{"compound": "bare TiN(100) surface", "system": "inhibitor layer of pentanenitrile (bound by BuCN → C5H8N* + ½ H2), 1.78 nm² cell", "method": "RPBE//r²SCAN+rVV10", "remark": "r2SCAN+rVV10 missed its lab check on layers' densities and losses", "maximum coverage before sites run out or added molecules gain over 0.5 eV less than the first [molecules per nm²]": 2.8}
{"compound": "a-SiO2 with an OH site density of 4.1 sites/nm²", "system": "inhibitor layer of benzaldehyde (bound by benzaldehyde + H* → C7H7O*), 1.45 nm² cell", "method": "rev-vdW-DF2//r²SCAN+rVV10", "remark": "r2SCAN+rVV10 missed its lab check on layers' densities and losses; one patch of a glass that a learned potential made; the slab has a lower form; this layer may not form", "maximum coverage before sites run out or added molecules gain over 0.5 eV less than the first [molecules per nm²]": 3.4}
{"compound": "a-Al2O3 with an OH site density of 7.2 sites/nm²", "system": "inhibitor layer of hexamethyldisilazane (bound by SiMe3(NHSiMe3) + H* → SiC3H9* + SiC3H11N), 1.11 nm² cell", "method": "HSE06-D3(BJ)//r²SCAN+rVV10", "remark": "r2SCAN+rVV10 missed its lab check on layers' densities and losses; one patch of a glass that a learned potential made; the slab has a lower form; this layer may not form", "maximum coverage before sites run out or added molecules gain over 0.5 eV less than the first [molecules per nm²]": 2.7}
{"compound": "a-HfO2 with an OH site density of 6.7 sites/nm²", "system": "inhibitor layer of ethanol (bound by EtOH + OH* → C2H5O* + H2O), 1.19 nm² cell", "method": "r²SCAN+rVV10", "remark": "this method missed its lab check on layers' densities and losses; one patch of a glass that a learned potential made", "maximum coverage before sites run out or added molecules gain over 0.7 eV less than the first [molecules per nm²]": 5.9}
{"compound": "bare Mo(110)", "system": "inhibitor layer of benzoic acid (bound by PhCOOH → C7H5O2* + ½ H2), 1.54 nm² cell", "method": "r²SCAN+rVV10", "remark": "this method missed its lab check on layers' densities and losses", "maximum coverage before sites run out or added molecules gain over 2.0 eV less than the first [molecules per nm²]": 2.0}
{"compound": "beta-Si3N4 (0001) with 6.0 OH and 6.0 NH groups per nm²", "system": "inhibitor layer of bis(dimethylamino)dimethylsilane (bound by SiMe2(NMe2)2 + H* → SiC4H12N* + C2H7N), 1.50 nm² cell", "method": "optB88-vdW//r²SCAN+rVV10", "remark": "r2SCAN+rVV10 missed its lab check on layers' densities and losses; the slab has a lower form", "maximum coverage before sites run out or added molecules gain over 0.6 eV less than the first [molecules per nm²]": 2.0}
{"compound": "bare (111) face of copper", "system": "inhibitor layer of ethanol (bound by EtOH → C2H5O* + ½ H2), 1.48 nm² cell", "method": "RPBE//r²SCAN+rVV10", "remark": "r2SCAN+rVV10 missed its lab check on layers' densities and losses", "maximum coverage before sites run out or added molecules gain over 0.5 eV less than the first [molecules per nm²]": 4.0}
{"compound": "bare (0001) face of ruthenium", "system": "inhibitor layer of 1,3-dimethylimidazol-2-ylidene (bound by IMe → C5H7N2* + ½ H2), 1.57 nm² cell", "method": "optB88-vdW//r²SCAN+rVV10", "remark": "r2SCAN+rVV10 missed its lab check on layers' densities and losses", "maximum coverage before sites run out or added molecules gain over 2.0 eV less than the first [molecules per nm²]": 3.8}
{"compound": "bare W(110)", "system": "inhibitor layer of butanethiol (bound by BuSH → C4H9* + S* + ½ H2), 1.48 nm² cell", "method": "rev-vdW-DF2//r²SCAN+rVV10", "remark": "r2SCAN+rVV10 missed its lab check on layers' densities and losses; the first product reacted further; this form may be reached only by further steps", "maximum coverage before sites run out or added molecules gain over 1.5 eV less than the first [molecules per nm²]": 2.7}